{"formula": "gas-phase dissociative ionization e⁻ + Al(dmae) → Al⁺ + dmae + 2 e⁻", "case": "dmae: 2-dimethylaminoethoxo", "xc": "ωB97M-V//ωB97X-D3(BJ)", "remark": "not checked against measurements; unsure, as CCSD(T) disagrees", "thermochemical threshold at 0 K [eV]": 10.98}
{"formula": "aqueous cleavage of the Si-F bond of Si(OSiH3)(OH)2-F (a cluster model of fluorinated SiO2) by acid hydrolysis with H3O⁺", "case": "3 added explicit waters, c(etchant) = 1 mol/L, along the associative path", "xc": "ωB97M-V/SMD//B3LYP-D4", "remark": "this method missed its lab check; probably too high, as the hydronium must stay beside the bond", "product-complex free energy at 25 °C, referenced to the free reactants [kJ/mol]": 65.4}
{"formula": "amorphous InGaZnO4 of low density (4.75 g/cm³)", "case": "O atom (bonded to 2 In and 1 Zn at 1.90 to 2.09 Å), defect-free, quenched sample 8", "xc": "r²SCAN", "remark": "such values missed their lab check; a learned potential made the glass", "¹⁷O quadrupole coupling constant (C_Q) [MHz]": 4.58, "EFG asymmetry parameter η": 0.73}
{"formula": "amorphous Si3N4, surface groups: 4.3 NH2/nm² + 4.3 NH/nm²", "case": "MoO2Cl2 adsorbed on a full inhibitor layer of CF3COOH (bound by CF3COOH + NH2* → C2O2F3* + NH3; 3.4 per nm²), less one molecule per cell,, 1.16 nm² surface unit cell", "xc": "HSE06-D3(BJ)//r2SCAN+rVV10", "remark": "not checked against measurements; one patch of a glass that a learned potential made; the slab has a lower form", "molecular adsorption energy (negative if bound) [eV]": -1.03}